Calculated properties

PET-OMat-S (machine-learned potential) predicts that tetragonal TiFeGa (space group I4mm) (remark: without LO-TO splitting) has a highest phonon wavenumber at q = 0 (without LO–TO splitting) of 297 1/cm. r2SCAN gives Pd5Sn (space group Pmmn) a D_calc of 11.54 g/cm3, a mean nearest-neighbor separation of 2.770 angstrom, a lattice constant a of 4.040 angstrom, a cell length b of 8.317 angstrom, a cell length c of 5.573 angstrom and a ⟨d⟩ from the Sn site to its 12 NNs of 2.807 angstrom.